First-principles data

| formula | space group | case | experiment | method | result |
|---|---|---|---|---|---|
| CsKTi4V6O24 | R-3 | temperature: 300 | - | Boltzmann equation in r²SCAN+U | average lattice thermal conductivity at 300 K from the Boltzmann transport equation with r2SCAN+U 1.34 W/mK; smallest principal value of the lattice thermal conductivity tensor at 300 K from the Boltzmann transport equation with r²SCAN+U 1.32 W/mK; lattice thermal conductivity anisotropy κ_max/κ_min at 300 K (r2SCAN+U, BTE) 1.03; mean relative phonon linewidth at 300 K (r2SCAN+U) 5.5 %; r2SCAN+U coherence fraction κC/(κP + κC) at 300 K 62 % |
| MgBeMn2Ga4Mo3O16 | P3m1 | - | - | HSE | computed direct gap Eg^dir 2.55 eV; computed band-gap energy (incl. SOC) 2.36 eV; calculated density 5.62 g/cc; decomposition energy ΔEd (compound minus competing phases) 20 meV/atom |
| Cs16HgZn4P8 | R-3m, No. 166 | - | - | HSE | atomic volume 43 A^3/atom |
| Pt3As2Se9 | P31m, No. 157 | carriers: electrons | - | HSE | HSE06 electron effective mass along the lightest direction 0.92 m₀; maximum eigenvalue of the electron effective mass tensor at the HSE06 level 1.56 m₀; assured electron DOS mass mde calculated with the HSE06 hybrid functional 1.41 m₀; HSE06 Fermi surface complexity factor for electrons 6.1; assured HSE06 conduction-band complexity factor 1.1; minimum same-k energy spacing from the lowest conduction band to the next near the conduction band minimum in HSE06 0.04 eV |
| Ca2Lu3N4 | P-3m1, No. 164 | - | - | the Boltzmann equation for a metal (r²SCAN, scaled by Ziman's formula, with PBEsol's spin-orbit correction) | resistivity due to phonon scattering at 77 K, calculated with Ziman's formula 0.62 μΩ cm |
| ordered Sr0.5Ca0.5SnO3 | R-3, No. 148 | - | - | HSE | atomic volume 14 A^3/atom |
| AgRhSe2 | R3m, No. 160 | - | - | r²SCAN+rVV10 | magnetic moment 0.0 μ_B/atom |
| 4H-SiC | P63mc | - | thermal conductivity = 4.9 W/(cm K) (4H, very high purity, lightly n-type) | Boltzmann equation in r²SCAN | off-diagonal share of the lattice thermal conductivity at 300 K from r2SCAN Boltzmann transport 0.08 %; lattice thermal conductivity anisotropy κ_max/κ_min at 300 K (r2SCAN) 1.3; smallest principal value of the lattice thermal conductivity tensor at 300 K calculated with the r²SCAN functional 341.58 W/mK; average frequency-normalised phonon broadening at 300 K at the r2SCAN level 0.1 %; average κL at 300 K (BTE, r2SCAN) 400.20 W/mK |
| NiPdSi2 | Pmc2_1, No. 26 | - | - | r²SCAN | shear modulus G 77 GPa; Young's modulus E 201 GPa |
| Pd7AuGe | Imm2, No. 44 | - | - | GGA-PBEsol | atomic volume 15 A^3/atom |
| LiZr2RhIrCuSn2 | P3m1, No. 156 | - | - | HSE | computed band gap 0.0 eV |
| Y2Sc2Te3Se2S2 | P-1, No. 2 | temperature: 600, bands: hse06, carriers: holes, doping: 19 | - | phonons at Γ and the response to a field (r²SCAN) | static dielectric constant εs (AMSET input) 32.1; effective polar-optical-phonon (POP) energy 29 meV |